1. ordered GaP0.4Sb0.6 (Imm2, orthorhombic), (100) slab, 8.3-Å-thick slab: PET-OMat-S (machine-learned potential) surface energy per unit area 0.47 J m⁻²
2. Ti2CAs (R-3m, rhombohedral), (11-20) slab, 9.5-Å-thick slab: r2SCAN meta-GGA surface energy per unit area 1.91 J m⁻²
3. Mn2Fe3Al3 (Immm), (010) surface, 9.9 Å film: GGA-PBEsol (remark: doubtful) surface energy per unit area 2.63 J m⁻²
4. Cu3Au-type Pt3In, (311) slab, 4.8-Å-thick slab: r2SCAN meta-GGA surface energy per unit area 1.69 J m⁻²
5. TlSe-type KInS2 (I4/mcm), (100) surface, 15.4 Å film: r2SCAN meta-GGA surface energy per unit area 0.25 J m⁻²
6. SnTe3 (P4/mmm, tetragonal), (110) slab, 9.4-Å-thick slab: DFT-LDA surface energy per unit area 0.28 J m⁻²
7. CaAg2GeF8 (Cmmm, orthorhombic), (010) slab, 7.6-Å-thick slab: MS-B86bl (remark: doubtful: it includes the strain energy of another functional's geometry) surface energy per unit area 0.00 J m⁻²
8. Ti5CN4 (I4/mmm), (001) surface, 10.6 Å film: DFT-LDA (remark: doubtful: it includes the strain energy of another functional's geometry) surface energy per unit area 1.92 J m⁻²